formula  symmetry  system  method  energy difference ΔE with respect to the unstrained lattice [meV atom⁻¹]  half-trace of the in-plane stress tensor (compression negative) [GPa]
tetragonal Mg5Zr4 intermetallic  I4/mmm  biaxially strained by +2% in the (110) plane, cell otherwise fixed  EAM (force field)  9.051  3.080